crystal & symmetry & system & theory & result \\
\hline
Mo$_2$ZnO$_4$ & Fd$\bar{3}$m & - & r²SCAN+U & cell volume per atom 12.0 Å³/atom \\
Na$_2$AsSe$_2$S & C2/m & - & r²SCAN+rVV10 & formation energy -0.78 eV atom⁻¹ \\
ordered Sc$_3$In$_{0.5}$Ga$_{0.5}$ & Fm$\bar{3}$m & (111) facet & DFT (r2SCAN) & surface energy σ 1.24 J m⁻² \\
WNbO$_5$ & C2/c & - & r²SCAN+U & cell volume per atom 12.2 Å³/atom \\
Rb2ZnSiSe4 & I-42m & - & r²SCAN+rVV10 & formation energy -1.04 eV atom⁻¹ \\
Ti$_2$Ba$_3$O$_7$ & I4/mmm & - & r²SCAN+U+rVV10 & cell volume per atom 14.1 Å³/atom \\
K$_4$Te$_2$S & P4$_2$/mcm & - & hybrid DFT (HSE06) & computed energy gap 1.86 eV \\
Li2Mo2O7 & Cmc21 & (100) surface & HSE06, as a correction to r²SCAN+rVV10 & ionization potential from the HSE06 hybrid functional 9.59 eV; E$_{vac}$ − E$_{CBM}$ (HSE06, most stable face) 6.75 eV \\
Sc$_2$GdK$_3$O$_6$ & C2/m & - & DFT (r2SCAN) & cell volume per atom 14.6 Å³/atom \\
TiPtMg$_2$Cs$_2$Sb$_2$O$_{12}$ & P2 & - & DFT (r2SCAN) & cell volume per atom 15.5 Å³/atom \\
MoTi$_4$B$_2$HTe & C2/m & - & DFT (r2SCAN) & formation energy -0.62 eV atom⁻¹ \\
WB2O6 & P21212 & (001) surface & r²SCAN+U+rVV10 & IP 8.40 eV \\